First-principles data

r²SCAN run on Mn substitution for Si at the Si-terminated NiSi2(111) ∥ O-terminated α-quartz SiO2(0001) CSL interface, most stable site, one solute atom per 0.88 nm², matched at 7:4 surface cells, rotated by 19.1°, SiO2 strained by 2.4% and 2.4% (remark: an idealized interface, with no sites tried inside the SiO2; the partner has distorted) finished: closest Mn-Ni separation at the solute atom = 2.41 Å, closest Mn-Si separation at the solute atom = 2.52 Å, q_Bader of the Mn solute = 0.76 e, magnetic moment of the Mn solute (Hirshfeld) = 3.56 Bohr magnetons, Voronoi volume of the Mn solute = 14.1 Å3